- CaGeTe2 (P4/mmm): r2SCAN meta-GGA CBM effective mass 0.09 m_e